Crystal, System, Theory, Remark, Bond dissociation energy at 0 K [eV]
gas-phase dissociation Ru(dmpd)2 → Ru(dmpd) + dmpd, "dmpd: 2,4-dimethylpentadienyl", ωB97M-V//ωB97X-D3(BJ), not checked against measurements, 4.73
ReCl₂ → ReCl + Cl (gas phase), -, ωB97M-V//ωB97X-D3(BJ), "not checked against measurements; includes a large, rough spin-orbit shift; a ground state's spin is unsure", 4.25
CF₃CHFCHF₂ → CHF₂CHCF₃ + F (gas phase), "parent molecule: 1,1,1,2,3,3-hexafluoropropane", ωB97M-V//ωB97X-D3(BJ), not checked against measurements, 4.70
gas-phase dissociation CH2(SiMe3)2 → (CH3)3SiCHSi(CH3)3 + H, parent molecule: bis(trimethylsilyl)methane, B2GP-PLYP-D3(BJ)//ωB97X-D3(BJ), not checked against measurements, 4.10
the gas-phase dissociation PtBr(CO) → Pt(CO) + Br, -, r²SCAN-D4//ωB97X-D3(BJ), not checked against measurements, 2.69
SOBr → SBr + O (gas phase), -, PBE0-D3(BJ)//ωB97X-D3(BJ), not checked against measurements, 4.68
the gas-phase dissociation VO(OMe) → VO + OCH3, -, PBE0-D3(BJ)//ωB97X-D3(BJ), not checked against measurements, 3.72
AlOF → AlO + F (gas phase), -, CCSD(T)//ωB97X-D3(BJ), not checked against measurements, 5.99
SiHFClBr → SiHClBr + F (gas phase), -, B2GP-PLYP-D3(BJ)//ωB97X-D3(BJ), not checked against measurements, 6.51
gas-phase dissociation HfCl2(OtBu) → HfCl(OtBu) + Cl, -, B2GP-PLYP-D3(BJ)//ωB97X-D3(BJ), not checked against measurements; the spin-orbit correction may lower a closed shell slightly too much, 5.10
removal of NH₂ from gaseous Rh(NH₂)₃ to leave Rh(NH₂)₂, -, CCSD(T)//ωB97X-D3(BJ), not checked against measurements, 2.99
HfOBr → HfO + Br (gas phase), -, CCSD(T)//ωB97X-D3(BJ), not checked against measurements, 3.45
MoH → Mo + H (gas phase), -, ωB97M-V//ωB97X-D3(BJ), not checked against measurements, 2.36
gas-phase dissociation VO(OiPr) → V(OiPr) + O, -, B2GP-PLYP-D3(BJ)//ωB97X-D3(BJ), not checked against measurements, 6.69
AsFCl₂ → AsCl₂ + F (gas phase), -, r²SCAN-D4//ωB97X-D3(BJ), not checked against measurements, 4.50
the gas-phase dissociation Me2CO → CH3CO + CH3, parent molecule: acetone, B2GP-PLYP-D3(BJ)//ωB97X-D3(BJ), not checked against measurements, 3.47
gas-phase dissociation Zn(NHtBu)2 → Zn(NHtBu) + NHtBu, -, PBE0-D3(BJ)//ωB97X-D3(BJ), not checked against measurements, 3.26
gas-phase dissociation AlMe2(tBu) → AlMe(tBu) + CH3, -, PBE0-D3(BJ)//ωB97X-D3(BJ), not checked against measurements, 3.36
removal of PH₃ from gaseous InCl(PH₃) to leave InCl, -, r²SCAN-D4//ωB97X-D3(BJ), not checked against measurements, 0.20
GeF₂Cl → GeF₂ + Cl (gas phase), -, PBE0-D3(BJ)//ωB97X-D3(BJ), not checked against measurements, 1.74
gas-phase dissociation AlH2(NMe3) → AlH(NMe3) + H, -, r²SCAN-D4//ωB97X-D3(BJ), not checked against measurements, 2.75
gas-phase dissociation TMDSO → (CH3)2SiHOSiH(CH2)CH3 + H, "parent molecule: 1,1,3,3-tetramethyldisiloxane", B2GP-PLYP-D3(BJ)//ωB97X-D3(BJ), not checked against measurements, 4.22
gas-phase dissociation ScCl3(SMe2) → ScCl2(SMe2) + Cl, -, B2GP-PLYP-D3(BJ)//ωB97X-D3(BJ), not checked against measurements, 5.45
gas-phase dissociation MoMeCl2 → MoCl2 + CH3, -, r²SCAN-D4//ωB97X-D3(BJ), not checked against measurements, 2.38
RuHF₃ → RuHF₂ + F (gas phase), -, B2GP-PLYP-D3(BJ)//ωB97X-D3(BJ), not checked against measurements; a ground state's spin is unsure, 3.12
the gas-phase dissociation HfCp(NMe2) → Hf(NMe2) + Cp, -, r²SCAN-D4//ωB97X-D3(BJ), not checked against measurements, 4.17
the gas-phase dissociation RhCp(CNMe) → Rh(CNMe) + Cp, CNMe: methyl isocyanide, r²SCAN-D4//ωB97X-D3(BJ), not checked against measurements; a ground state's spin is unsure, 3.06
removal of H₂O from gaseous CoCl₂(OH₂) to leave CoCl₂, -, ωB97M-V//ωB97X-D3(BJ), not checked against measurements, 0.69
removal of CF₃ from gaseous SiH(CF₃) to leave SiH, -, B2GP-PLYP-D3(BJ)//ωB97X-D3(BJ), not checked against measurements, 2.93
the gas-phase dissociation RhF(OH) → RhF + OH, -, ωB97M-V//ωB97X-D3(BJ), not checked against measurements, 3.30
gas-phase dissociation SiH2(NEt2)2 → SiH2(NEt2) + NEt2, -, ωB97M-V//ωB97X-D3(BJ), not checked against measurements, 3.99
the gas-phase dissociation Ta(O)Me2 → Ta(O)Me + CH3, -, B2GP-PLYP-D3(BJ)//ωB97X-D3(BJ), not checked against measurements, 3.35